First-principles data

At the DFT-PBEsol level, a Si-on-Al substitution (next to 6 Al, 2 Ni and 3 Pt) in Pt-Ni-Al compound PtNiAl3 in Cm (under -0.5% of biaxial strain in the (11-20) plane, 1 in 18) shows an energy of substitution of 0.35 eV.
At the DFT-r2SCAN level, substitutional Zn in 3C-Ag (1 in 27) (remark: doubtful) shows an energy of substitution of 0.06 eV.
At the SCAN level, a Sc-on-Ca substitution in novgorodovaite (CaCH2O3Cl) (1 in 4) (remark: doubtful: it includes the strain energy of another functional's geometry) shows an energy of substitution of 0.82 eV.
At the PET-OMAD-S+D3(BJ) (machine-learned potential) level, a Sr-on-Ba substitution (7-fold site) in barium aluminum arsenide Ba3AlAs3 in Cmce (1 in 12) shows an energy of substitution of 0.03 eV.